Calculated properties

N dangling bond (backed by three Ga) with added H near the interface of Si3N4 on the polar faces of Al0.25Ga0.75N, 1.0 Å into the Al0.25Ga0.75N from interface 2, the N face, (000-1), of Al0.25Ga0.75N against Si3N4; HSE06 hybrid DFT (remark: one site in one model; shallow levels aren't counted; a lower structure may be missing); stable charge across the gap of Al0.25Ga0.75N: 0.00 e
Ag substituting for Si at the (011) twin boundary in C54 TiSi2, 0.88 solute atoms per nm², with a the shortest axis and c the longest; LAK + Landauer transport (remark: the same calculation in r2SCAN missed its lab check on pure metals' clean boundaries; may not be converged); specific resistance added to the clean boundary's: 0.314 fΩ m²; specific resistance: 1.13 fΩ m²; mean electron reflection probability: 41.0 %; Landauer conductance per area: 0.3633 ×10¹⁵ S/m²
single Re adatom on a free-standing pristine 1H-WS2 monolayer; r2SCAN+rVV10 (remark: this method missed its lab check); energy relative to bulk Re (at the transition state for passing through): 8.96 eV
amorphous In-Ga-Zn-O (In:Ga:Zn = 2:2:1), O atom (bonded to 1 In, 1 Ga and 2 Zn at 1.97 to 2.20 Å), defect-free, quenched sample 4; LAK on r2SCAN geometries (remark: such values missed their lab check; a learned potential made the glass); quadrupole coupling C_Q of ¹⁷O: 1.67 MHz
unimolecular decomposition NbO(NH2)⁻ → NH2 + NbO⁻ in vacuum; ωB97M-V//ωB97X-D3(BJ) (remark: not checked against measurements; a ground state's spin is unsure); dissociation energy at 0 K: 3.50 eV
bare Mo(110), reaction MoO2Cl2 → MoO2Cl* + Cl* at a full inhibitor layer of hexanethiol (bound by HexSH → C6H13* + S* + ½ H2; 2.6 per nm²), 1.54 nm² cell, gas at 10 Pa; transition-state theory on rev-vdW-DF2//r2SCAN+rVV10 (remark: not checked against measurements; a higher saddle may lie on the way; from a constrained structure, not a true saddle; the inhibitors move aside, over an unknown barrier; with estimated vibrations); log10 of the rate constant of the reaction from the adsorbed state in s⁻¹ (400 °C): 11.1
low-cristobalite SiO2(101) carrying 4.9 Si-H moieties per nm², reaction Si-H* + MoCl5 → Si-Cl* + MoHCl4, 1.63 nm² cell; rev-vdW-DF2//r2SCAN+rVV10 (remark: r2SCAN+rVV10 missed its lab check on barriers); activation barrier (from the adsorbed state): 0.85 eV; transition-state energy (relative to the separated reactants): 0.44 eV
gas-phase reaction SiMe3(NHSiMe3) + NH3 → SiMe3(NH2) + SiMe3(NH2); CCSD(T)//PBE0-D3(BJ) (remark: not checked against measurements); reaction enthalpy at 298 K: 18.3 kJ/mol
low-k organosilicate glass (SiCOH) with a 2:3 CH3:Si ratio (Si27C18O45H54 supercell), one CH4 molecule, at one cell's lowest site, centred 2.85 Å from the nearest atom of the undisturbed glass, closest contact H to H 2.64 Å; r2SCAN on r2SCAN+rVV10 geometries (remark: not checked against measurements; the glass is a bond-switching model); solution energy (from the free gas, negative if bound): -0.09 eV
5-layer WSe2 slab with the stacking sequence AbA-BcB-AbA-CaC-AbA, sites lettered from the bottom, anions in capitals; optB86b-vdW (remark: not checked against measurements); mean electrostatic potential at layer 2's atoms minus layer 1's (from the bottom): -39.3 mV; mean electrostatic potential at layer 3's atoms minus layer 2's (from the bottom): 49.1 mV; mean electrostatic potential at layer 4's atoms minus layer 3's (from the bottom): 49.4 mV; mean electrostatic potential at layer 5's atoms minus layer 4's (from the bottom): -57.2 mV
Al(CH3)Br2* dissociation to AlBr2* + CH3* on Al3Ta(110)-Al; rev-vdW-DF2 (remark: this method puts whole depositions too far uphill); reaction energy (each species adsorbed separately): 0.57 eV
the hcp Ru(0001) / 3 atomic planes of N-terminated rock-salt TiN(111) / CsCl-type RuAl(110) junction, listed from the bottom up, matched at 12:10:6 surface cells, strained by up to 3.8%, each crystal's close-packed rows turned from the last one's by 27° then 21°; LAK + Landauer transport (remark: the same calculation in r2SCAN missed its lab check on sharp joins of pure metals; an idealized interface); specific resistance: 3.87 fΩ m²; mean electron reflection probability (incident from the lower Ru): 86.9 %; mean electron reflection probability (incident from the upper RuAl): 83.6 %; Landauer conductance per area: 0.2204 ×10¹⁵ S/m²
surface reaction Ta(NH2)Cl5(a) → Ta(NH)Cl5(a) + H(a) on the N termination of ε-TaN(10-11); rev-vdW-DF2; N-H distance in the transition state (breaking bond): 1.26 Å; magnitude of the transition state's imaginary frequency (rigid slab): 1195 cm-1; net Bader charge on the adsorbate in the transition state: -0.97 e; zero-point correction to the forward barrier: -0.14 eV
F⁻-induced Si–Si bond scission in the silicon model cluster SiH2(OH)–SiF3 in water, 3 further explicit waters, etchant at 1 mol/L, associative path; DLPNO-CCSD(T)/CBS//B3LYP-D4 plus ωB97M-V/SMD solvation (remark: this method missed its lab check; no saddle was found, so a constrained structure stands in for it; in ωB97M-V/SMD it lies below a neighboring minimum, so is no barrier from that side); Gibbs energy of the third transition state relative to the separated reactants (Si-O forms, 25 °C): 7.3 kJ/mol
SiC in P6_3mc, P on Si's site at the C core of the basal 90° Shockley partial, 4H polytype, Burgers vector 1/3⟨1-100⟩, line along ⟨11-20⟩, glide plane (0001), core structure: glide set, with the double-period reconstruction, one defect per 12.3 Å of line; HSE06 on r2SCAN geometries (remark: not checked against measurements); most stable charge state (at the core, Fermi level at mid-gap): 1 e; most stable charge state (in the bulk, Fermi level at mid-gap): 1 e; transition level above the bulk valence band (+1/-1, at the core): 2.63 eV
clean NiAl(110) slab, F atom (bonded to 2 Al of the surface) of reacted CF2 (split into CF (on Al and Ni) and F (on Al)), coverage 1.08 per nm²; RPBE ΔSCF on r2SCAN+rVV10 geometries (remark: not checked against measurements; other products may be lower); core-level F 1s binding-energy shift (relative to F bonded to C in gaseous CF2, after adding the adsorbate-free surface's work function): -5.96 eV